Computed values

When AsHBr2 in No. 36 is calculated with a learned potential, the MLIP-relaxed energy of the most stable alternative polymorph from a structure search relative to the MLIP-relaxed crystal is -14 meV per atom.
We ran DFT (r2SCAN) on Ru2SiP in No. 26 and found that its shear modulus of elasticity is 129 GPa and its tensile modulus is 325 GPa.
We ran HSE06+D3 on NiS2 in No. 58 and found that its net magnetic moment μ is 0.00 Bohr magnetons per atom.
When LiClO4 in No. 121 is calculated with HSEsol, the calculated bandgap is 8.28 eV.